Simulation summary

* 15R-SZn, -1.5% [1-100] uniaxial strain: optB86b-vdW+U calculated band gap 2.4 eV [measured: unstrained SZn (phase not stated): band gap 3.68 eV (300 K, direct)]
* Ir4Tl4AlB (space group C2/m): LDA calculated band gap 0.0 eV